Simulation summary

We ran PET-MAD-S 1.6 (machine-learned potential) on a neutral hydrogen interstitial defect in C4Hf3Zr (P4/mmm) (pure-element reservoirs, 32-atom supercell) and found that its formation energy is 0.7 eV.
When a neutral Al interstitial in Hf2CoCu3Al2 (P3m1) (32-atom cell, from the pure elements) is calculated with GGA-PBEsol, the formation energy is 0.4 eV.
We ran SG4 on a neutral La vacancy in LaPtBi (P63mc) (54-atom cell, from the pure elements) (remark: doubtful: it includes the strain energy of another functional's geometry) and found that its formation energy is 3.8 eV.
We ran LDA on a neutral H interstitial in MnPd14Ga (P4/mmm) (32-atom cell, from the pure elements) (remark: doubtful: it includes the strain energy of another functional's geometry) and found that its formation energy is -0.6 eV.
We ran GGA-PBEsol on neutral cadmium on the zinc site in CdMg4O6Zn (C2/m) (pure-element reservoirs, 48-atom supercell) and found that its formation energy is 0.8 eV.
We ran HSE on a neutral missing copper atom (12-fold site) in Ag2Cu (P-3m1) (36-site supercell, μ_Cu at the Cu-rich limit) (remark: doubtful: it includes the strain energy of another functional's geometry) and found that its formation energy is 0.8 eV.
When a neutral missing rubidium atom in Bi2KMg2Rb (P4mm) (pure-element reservoirs, 24-atom supercell) is calculated with r²SCAN, the formation energy is 1.9 eV.
When a neutral missing sulfur atom in SSb2Sc3 (P-3m1) (pure-element reservoirs, 24-atom supercell) is calculated with AM05 (remark: doubtful: it includes the strain energy of another functional's geometry), the formation energy is 4.6 eV.
When neutral bismuth on the tellurium site (next to 1 Bi and 5 In) in BiIn3Te4 (I4/mmm) (pure-element reservoirs, 32-atom supercell) is calculated with MACE-MPA-0 (machine-learned potential), the formation energy is 0.7 eV.
When a neutral missing niobium atom in Ba3Nb2O9Y (P-3m1) (pure-element reservoirs, 30-atom supercell) is calculated with HSE (remark: doubtful: it includes the strain energy of another functional's geometry), the formation energy is 14.0 eV.
When a neutral O interstitial in BaPtSnGe2 (I4mm) (25-atom cell, from the pure elements) is calculated with LDA (remark: doubtful: it includes the strain energy of another functional's geometry), the formation energy is -2.9 eV.
We ran MACE-MPA-0 (machine-learned potential) on the neutral calcium self-interstitial in BaCaGa (P4/nmm) (pure-element reservoirs, 24-atom supercell) and found that its formation energy is 0.8 eV.
We ran r2SCAN+SOC on a neutral missing copper atom in Ca4CuIr (C2/c) (pure-element reservoirs, 24-atom supercell) and found that its formation energy is 0.1 eV.
We ran GGA-PBEsol on neutral indium on the copper site in Cu2InO4 (I41/a) (pure-element reservoirs, 28-atom supercell) (remark: doubtful) and found that its formation energy is -0.9 eV.
When a neutral N vacancy (next to 1 Al and 3 In) in In4GaAlN6 (P3) (36-atom cell, from the pure elements) is calculated with r2SCAN+D3(BJ) (remark: doubtful: it includes the strain energy of another functional's geometry), the formation energy is 2.5 eV.
We ran LDA on a neutral helium interstitial defect in Al3NiY3Zn2 (P-62m) (pure-element reservoirs, 27-atom supercell) (remark: doubtful: it includes the strain energy of another functional's geometry) and found that its formation energy is 1.6 eV.